Computed values

crystal	space group	case	theory	DOS within ~0.4 eV of EF [states/eV per atom]
La₂Rh₃Ge	P6₃/mmc	neutral Rh monovacancy (VRh), 36-site supercell	r2SCAN meta-GGA	0.641
WCr₄	I4/m	neutral W on the Cr site (WCr), 25-site supercell	DFT (PBEsol)	0.756
Zr3S3Se2Te	P3m1	P substituting for Se (site 2 of 2), 7.14% P	TM	0.221
Au₇Al₃	P6₃mc	In atom occupying an Al lattice site (InAl), 1 out of 12	r2SCAN+SOC	0.273
Ti₆VMoC₄	R3m	neutral O interstitial (Oᵢ), 24-site supercell	DFT (PBEsol)	0.671
CoRhAs₂	Pmn2₁	-	r2SCAN meta-GGA	0.516
Y₃WHf₃N₈	R3̄m	-	r2SCAN meta-GGA	0.297
Pt₂In₃	P3̄m1	Hf atom occupying an In lattice site (HfIn) (11-fold site), doped with 11.1% hafnium	DFT (PBEsol)	0.274